DFT results

Q: What does TPSS give for double perovskite RuLa2LiO6 (under biaxial strain of -1.5% in the (010) plane)?
A: The electron band mass is 1.53 m₀.